Simulation summary

monoclinic HfO2 in P21/c, Hg on Hf's site, charge -1, spin 1/2, about C1 symmetry, nucleus: Hf with 7 O at 2.05 to 2.26 Å, 2.08 Å from the atom with the most spin by PBEsol on HSE06 geometries (remark: the isotropic part lacks core polarization) -> ¹⁷⁷Hf isotropic hyperfine parameter a_iso -12.0 MHz, axial part (A∥ − A_iso)/2 of the ¹⁷⁷Hf hyperfine tensor 1.12 MHz